First-principles data

crystal & case & functional & remark & ¹⁷O quadrupolar coupling constant C_Q [MHz] \\
\hline
amorphous InGaZnO4 (cooled at 3 K/ps) & O atom (bonded to 2 In, 1 Ga and 1 Zn; 2.63 Å from the defect) at an O vacancy (charge +2; the missing O was bonded to 1 In, 1 Ga and 2 Zn; nearest metals Ga at 1.9 Å, In at 2.1 Å, Zn at 2.5 Å, Zn at 2.5 Å and In at 3.7 Å) & HSE06 on r2SCAN geometries & such values missed their lab check; a learned potential made the glass; the sign means little, as η is near 1 & -3.55 \\